DFT results

formula; symmetry; case; method; remark; defect formation energy [eV]
rhombohedral In4CdMgO8; R3m; neutral antisite Mg on the In sublattice (6-fold site), supercell size: 28 atoms, reference: pure elements; PBEsol; -; -0.57
cubic NiScLiSi; F-43m; neutral Ni vacancy, supercell size: 32 atoms, reference: pure elements; HSE06; doubtful: it includes the strain energy of another functional's geometry; 2.14
trigonal Al3Sc2YN6; P-3m1; neutral Sc vacancy, supercell size: 48 atoms, reference: pure elements; r2SCAN; -; 9.75
monoclinic HgCa2Br6; C2/m; neutral Br self-interstitial, supercell size: 27 atoms, reference: pure elements; LDA; doubtful: it includes the strain energy of another functional's geometry; 0.34
hexagonal Zn3STe2; P63mc; neutral S vacancy, supercell size: 36 atoms, reference: pure elements; r2SCAN+D4; doubtful: it includes the strain energy of another functional's geometry; 3.57
monoclinic In3CuAgAu; C2/m; neutral antisite Au on the Ag sublattice, supercell size: 36 atoms, reference: pure elements; r2SCAN; -; -0.36
hexagonal CuF3; P6322; neutral O at an interstitial site, Cu-rich limit, 24-atom supercell; r2SCAN+D3(BJ)-ATM; doubtful: it includes the strain energy of another functional's geometry; -0.32
cubic Zn2AgLa; Fm-3m; neutral Zn vacancy, supercell size: 32 atoms, reference: pure elements; PET-OMat-S (machine-learned potential); -; 0.50
Cr3GaTiSe8; R3m; neutral Se interstitial, 26-atom cell, from the pure elements; vdW-DF2; doubtful: it includes the strain energy of another functional's geometry; 3.18
Hf3Pd12Ag; P4/mmm; neutral Pd vacancy (site 2 of 5), 32-atom cell, from the pure elements; GAM; doubtful: it includes the strain energy of another functional's geometry; 1.42
B2 ZnSc; Pm-3m; neutral antisite Zn on the Sc sublattice, Sc-rich limit, 32-atom supercell; r2SCAN; -; 1.74
tetragonal Ni3Pt2Fe3; P4mm; neutral Pt vacancy (next to 8 Fe and 4 Ni), supercell size: 32 atoms, reference: pure elements; r2SCAN; -; 2.82
tetragonal AuFe2Hf5; I4/mcm; neutral Au vacancy, supercell size: 32 atoms, reference: pure elements; r2SCAN-L; doubtful: it includes the strain energy of another functional's geometry; 2.45
tetragonal Cd6SSe2Te3; P-4m2; neutral antisite Cd on the Te sublattice (site 1 of 2), supercell size: 24 atoms, reference: pure elements; HSE06; doubtful: it includes the strain energy of another functional's geometry; 3.59
Mo3Ta2S10; -; neutral antisite S on the Mo sublattice (site 3 of 3) in a sheet, supercell size: 30 atoms, reference: pure elements; PBEsol; doubtful: it relaxed to a cell whose proportions differ from the given one's by over 8%; 5.12
hexagonal LuRbO2; P63/mmc; neutral Rb vacancy, supercell size: 32 atoms, reference: pure elements; PET-OMat-S (machine-learned potential); -; 1.83